At the DFT-r2SCAN level, LaZnGa [No. 194] shows a rigidity modulus of 46 GPa and an elastic modulus of 112 GPa.